Computed values

Task: estimate the RPBE result for the (10-11) facet of dehydrated dioptase (CuSiO3) (remark: on (10−11), C next to Cu, H to Cu and O).
Answer: RPBE energy barrier for dissociative chemisorption of CH4(g) 0.977 eV and RPBE transition-state energy for CH4 dissociation 0.98 eV

Q: What does RPBE give for the (110) facet of Pt2TiMg (space group Fm-3m) (remark: on (110), C next to Ti, H to Pt and Ti)?
A: The RPBE energy barrier for dissociative chemisorption of CH4(g) is 0.921 eV and the RPBE transition-state energy for CH4 dissociation is 0.92 eV.

Q: What does RPBE give for the (11-20) facet of V5Ba5O14 (space group P-3m1) (remark: on (11−20), C next to V, H to O and V)?
A: The RPBE energy barrier for dissociative chemisorption of CH4(g) is 1.17 eV and the RPBE transition-state energy for CH4 dissociation is 1.17 eV.

Q: What does RPBE give for the (10-10) facet of Sc5Ge3 (space group P6_3/mcm) (remark: on the Sc side of (10−10), nearest to Sc)?
A: The RPBE energy barrier for dissociative chemisorption of CH4(g) is 0.46 eV, the RPBE transition-state energy for CH4 dissociation is 0.46 eV and the RPBE energy of CH4 fragments coadsorbed on neighboring sites is -1.13 eV.

Q: What does RPBE give for the (001) facet of ZnIr4B3 (space group Pmmm) (remark: on (001), C next to Zn, H to Ir and Zn)?
A: The RPBE energy barrier for dissociative chemisorption of CH4(g) is 1.86 eV and the RPBE transition-state energy for CH4 dissociation is 1.86 eV.

Q: What does RPBE give for the (110) facet of AlFe (space group P4/mmm) (remark: on (110), next to Fe)?
A: The RPBE energy barrier for dissociative chemisorption of CH4(g) is 1.557 eV and the RPBE transition-state energy for CH4 dissociation is 1.56 eV.

Task: estimate the RPBE result for the (0001) facet of Al4Co2Tc (space group R-3m) (remark: on (0001), next to Co).
Answer: RPBE energy barrier for dissociative chemisorption of CH4(g) 0.992 eV and RPBE transition-state energy for CH4 dissociation 0.99 eV

Q: What does RPBE give for the (01-1) facet of Ni7Ta3 (space group P-1) (remark: on (01−1), next to Ni)?
A: The RPBE energy barrier for dissociative chemisorption of CH4(g) is 0.775 eV and the RPBE transition-state energy for CH4 dissociation is 0.77 eV.

Q: What does RPBE give for the (100) facet of B1 ZrN (remark: on (100), C next to Zr, H to N and Zr)?
A: The RPBE energy barrier for dissociative chemisorption of CH4(g) is 1.53 eV and the RPBE transition-state energy for CH4 dissociation is 1.53 eV.

Task: estimate the RPBE result for the (20-1) facet of Pd5Te2 (space group C2/m) (remark: on (20−1), next to Pd).
Answer: RPBE energy barrier for dissociative chemisorption of CH4(g) 1.48 eV, RPBE transition-state energy for CH4 dissociation 1.48 eV and RPBE energy of CH4 fragments coadsorbed on neighboring sites 1.15 eV

Task: estimate the RPBE result for the (100) facet of MgAgAs-type PtTiGe (remark: on (100), next to Pt).
Answer: RPBE energy barrier for dissociative chemisorption of CH4(g) 1.071 eV, RPBE transition-state energy for CH4 dissociation 1.07 eV and RPBE energy of CH4 fragments coadsorbed on neighboring sites 0.49 eV